Computed values

## (010) monoclinic BaCa(BO3)F surface (space group Cm, No. 8), O termination above CaF, from the bulk band edges
HSE06 results
ionization potential: 6.62 eV

## alpha-Al2O3 (space group R-3c, No. 167), defect pair of Al-site C and H in an interstitial position (C_Al–H_i)
HSE06 results
remark: C_Al–H_i(+2) may not be converged; shallow levels aren't counted
q_max (most positive stable charge): 2 e